Compound; Space group; Theory; ρab (phonon-limited, 300 K) [micro-ohm cm]; ρc (phonon-limited, 300 K) [micro-ohm cm]; e-ph coupling constant; Mean free path le of conduction electrons at 300 K [nm]
PdLaGeC; P4/nmm; r2SCAN; 47.54; 44.85; 0.613; 4.798